Calculated properties

crystal	space group	functional	result
Ca2 N1	No. 166	PBE	average DOS within approximately ±0.2 eV of the Fermi level 0.289 states/eV per atom; average electron speed at the Fermi level 4.817 10⁵ m/s
Mo1 Nb1 Si6 W1	No. 42	PBEsol	average DOS within approximately ±0.2 eV of the Fermi level 0.289 states/eV per atom
costibite (CoSbS)	-	PBE	average DOS within approximately ±0.2 eV of the Fermi level 0.175 states/eV per atom
C1 Ge1 Si1 Sn1	No. 160	PBE+D3	average DOS within approximately ±0.2 eV of the Fermi level 0.046 states/eV per atom